[r2SCAN+rVV10] otherwise hydrogen-terminated Si(111) surface, reaction SbH3(g) → SbH2* + H* (dissociative adsorption) at two neighbouring top atoms (bare Si and bare Si), periodic surface cell, 1.15 nm² (remark: not checked against measurements): pre-reaction adsorption energy, negative when bound = -0.74 eV, E(product) − E(separated reactants) = -2.90 eV
[r2SCAN+rVV10] clean Si(001)-2×1 capped by two atomic layers of Ge, reaction Ge2H6(g) → GeH3* + GeH3* (dissociative adsorption; the two halves go to facing atoms of two dimer rows) at whichever two nearby dimer atoms give the lowest path (bare Ge and bare Ge), periodic surface cell, 2.36 nm² (remark: not checked against measurements): pre-reaction adsorption energy, negative when bound = -0.62 eV, E(product) − E(separated reactants) = -1.43 eV, energy of reaction from isolated reactants to product, at the best site identified = -1.95 eV
[r2SCAN+rVV10] otherwise H-terminated Ge(001)-(2×1), reaction B(CH3)3(g) → B(CH3)2* + CH3* (dissociative adsorption) at the two atoms of one dimer (bare Ge and bare Ge), periodic surface cell, 2.56 nm² (remark: not checked against measurements): pre-reaction adsorption energy, negative when bound = -0.41 eV, E(product) − E(separated reactants) = -1.39 eV
[RPBE//r2SCAN+rVV10] α-cristobalite SiO2(101) with 4.9 single silanols per nm², reaction O-AlCl2* + OH → O-AlCl(OH)* + Cl (ligand's substitution by a radical; following O-H* + AlCl3 → O-AlCl2* + HCl; the grafted Al is bonded to one O and one OH of the surface), 1.63 nm² cell (remark: not checked against measurements; an electron probably moves on adsorption; the surface has already gained unpaired spins): reactant Ead (negative for exothermic adsorption) = -0.96 eV
[r2SCAN+rVV10] fluorine-passivated α-Al2O3(0001) with 15.3 fluorine atoms per nm², ligand transfer F* + Si(CH3)3(NMe2) → NMe2* + SiF(CH3)3, which hands NMe2 to a top Al atom (originally bonded to 3 O and 3 F), 1.37 nm^2 surface supercell (remark: not checked against measurements): binding energy of the reactant on the surface before reaction (negative if bound) = -0.49 eV, reaction energy with the surface in its lowest-energy configuration found, separated reactants to separated products = 0.89 eV
[r2SCAN+rVV10] clean Si(001)-2×1 with a single As atom immediately beneath the site, reaction GeH4(g) → GeH3* + H* (dissociative adsorption) at the two atoms of one dimer (bare Si and bare Si), periodic surface cell, 2.36 nm² (remark: not checked against measurements): pre-reaction adsorption energy, negative when bound = -0.43 eV, E(product) − E(separated reactants) = -2.21 eV